| Compound | Space group | System | Theory | Remark | Result |
|---|---|---|---|---|---|
| CuPt₄NiCo₄ | Cm | - | PBEsol | - | lattice parameter a 15.87 Å; lattice parameter b 2.652 Å; length of lattice vector c 6.198 Å; ρ 14.96 g/cm3; avg. NN distance r_NN 2.487 Å; conventional unit-cell parameter β 104.4 deg |
| AlAgGeO₄ | I4̄ | biaxially strained by +2.4% in the (001) plane | PBEsol | doubtful | harmonic mean of the directional hole effective masses 4.605 mₑ |